Calculated properties

| formula | symmetry | case | theory | remark | result |
|---|---|---|---|---|---|
| laurionite-type Pb(OH)I | - | H-site vacancy | HSE | - | (+/-) transition level above the valence band 0.64 eV; (+/-) transition level below the conduction band 3.04 eV |
| Ba3 O18 P4 V2 | P-1 | Mn-for-vanadium substitution, reservoirs: phases into which the host would decompose | r2SCAN with HSE06 band edges | further charges may be stable | ΔEf(q = +2) with the Fermi energy at the VBM 1.25 eV; ΔEf(q = 0) with the Fermi energy at the VBM 1.64 eV; ΔEf(q = -1) with the Fermi energy at the VBM 3.51 eV |